Computed values

r²SCAN gives YPt6Al [P4/mmm] a mean Bader basin volume (Y) of 12.0 Å³, a mean Bader basin volume (Pt) of 18.4 Å³ and a mean Bader basin volume (Al) of 5.4 Å³.
r²SCAN gives AuLa2Zn [Pmma] an electrons per atom (filled shells, Zn 3d) of 9.9 and a band centre from the Fermi level (filled shells, Zn 3d) of -7.17 eV.
r²SCAN predicts that NaTl2 [I4/mmm] has a plasma frequency of 5.63 eV, a rms Fermi velocity of 9.77 ×10⁵ m/s, a resistivity times mean free path of 16.5 ×10⁻¹⁶ Ω m², a lowest plasma frequency of 5.06 eV, a highest plasma frequency of 5.90 eV and a resistivity times mean free path along best axis of 15.3 ×10⁻¹⁶ Ω m².
r2SCAN+U gives CoF5Zn [P-1] a volume of 12.2 Å³ per atom.